BiNbO6Sr2 (space group I4/m, tetragonal)
functional: LDA
calculated smallest direct gap: 2.103 eV

geikielite (magnesium titanate) (space group R-3, rhombohedral)
functional: PBE
shear modulus (Hill average): 83.92 GPa
Young's modulus (Hill average): 214.4 GPa
elastic constant C11: 311.5 GPa
elastic constant C12: 131.2 GPa
elastic constant C13: 80.22 GPa

CdHf2 (space group I4/mmm, tetragonal)
functional: PET-OMAD-S (machine-learned potential)
volume: 20.9 Å³/atom

LaLuH6 (space group R-3m)
functional: PET-OMat-S (machine-learned potential)
bulk modulus: 84 GPa

LiSiY (space group P-62m, hexagonal)
functional: PBE
remark: doubtful
density of states within about 0.2 eV of the Fermi level: 0.101 states/eV per atom

CNZr2 (space group C2/m, monoclinic), ε = -2.4% along [010], all other strain components zero
functional: LDA
density of states within about 0.4 eV of the Fermi level: 0.281 states/eV per atom
uniaxial stress, positive in tension: -12.13 GPa

AsGaNSb (space group Pm, monoclinic)
functional: PBEsol
formation energy: 0.08 eV/atom

Ag7AuInSn (space group Pm, monoclinic), +0.8% uniaxial strain parallel to [001]
functional: r2SCAN
longest distance from In to its first shell of neighbours: 3.135 Å
mean transverse strain: -0.296 %

Ag2CoSn (space group Fm-3m, cubic)
functional: LDA
remark: doubtful
volume: 15.7 Å³/atom

FeMnPt6 (space group P4/mmm, tetragonal), under biaxial strain of +1.5% in the (100) plane, other dimensions fixed
functional: PBEsol
remark: doubtful
density of states at the Fermi level: 0.786 states/eV per atom
spin polarisation near the Fermi level: 2.54 %

titanium dioxide (space group P6_222, hexagonal), ε_biax = -1.5% in the (11-20) plane
functional: SevenNet-0 (machine-learned potential)
energy relative to the unstrained cell: 1.981 meV/atom
mean in-plane stress, positive in tension: -1.061 GPa

Au3Ge (space group Fm-3m, cubic), at 5 GPa
functional: r2SCAN
lattice constant a: 6.509 Å
density: 15.98 g/cm³
mean distance to the nearest neighbour: 2.819 Å
shortest distance from Ge to its first shell of neighbours: 2.819 Å
longest distance from Ge to its first shell of neighbours: 2.819 Å
change in volume: -3.510 %